PBEsol on HSE06 geometries gives Re on Ga's site in wurtzite GaN (P63mc) (charge +2, spin 1, about C3v symmetry, nucleus: N with 4 Ga at 1.93 to 1.96 Å, 3.77 Å from the atom with the most spin, mean of 6 alike) (remark: the sign means little, as η is near 1) an e²Qq/h (¹⁴N) of -0.17 MHz.